LDA gives ZrHfS3Se (P3m1, #156) a hole conductivity effective mass (directional harmonic mean) of 0.280 m_e.

LDA predicts that Ca2H3PO6 (P-62m) (+3.6% uniaxial strain along [0001]) (remark: doubtful) has a hole conductivity effective mass (directional harmonic mean) of 3.955 m_e.

PBEsol gives In2YAl3N6 (Cm, #8) (biaxially strained by +1% in the (001) plane) (remark: doubtful) a hole conductivity effective mass (directional harmonic mean) of 1.401 m_e.

PBEsol predicts that CuInGeS4 (I-4, #82) has a hole conductivity effective mass (directional harmonic mean) of 0.479 m_e.

PBE gives low quartz (SiO2) (biaxially strained by -0.5% in the (0001) plane) (remark: doubtful) a hole conductivity effective mass (directional harmonic mean) of 3.443 m_e.

PBE gives SnSi3C4 (P-43m, #215) (biaxially strained by +1% in the (111) plane) a hole conductivity effective mass (directional harmonic mean) of 0.630 m_e, a ΔE vs. the undeformed cell of 3.320 meV/atom and a mean in-plane stress (negative in compression) of 4.600 GPa.

PBE+D3 gives GaAlPSb (P3m1, #156) (remark: doubtful: the gap is so narrow that the bands may be inverted) a hole conductivity effective mass (directional harmonic mean) of 0.157 m_e.

LDA gives ZrS2O6 (Pa-3) a hole conductivity effective mass (directional harmonic mean) of 2.381 m_e.

PBEsol predicts that Lu2Si2O7 (C2/m, #12) (lattice parameters set to Sc2Si2O7 values) has a hole conductivity effective mass (directional harmonic mean) of 3.106 m_e.

revPBE predicts that Cd4HgTe5 (R3m, #160) (remark: doubtful: the gap is so narrow that the bands may be inverted) has a hole conductivity effective mass (directional harmonic mean) of 0.078 m_e.

PBEsol+D3(BJ) gives HgZn3Se2Te2 (Pmm2, #25) (uniaxially strained by +1% along [100]) a hole conductivity effective mass (directional harmonic mean) of 0.104 m_e.

r²SCAN predicts that CsCu2Br3 (Cmcm, #63) (uniaxially strained by -0.5% along [010]) has a hole conductivity effective mass (directional harmonic mean) of 2.031 m_e, a ΔE vs. the undeformed cell of 0.050 meV/atom and a longitudinal stress in uniaxial tension (+) or compression (−) of -0.046 GPa.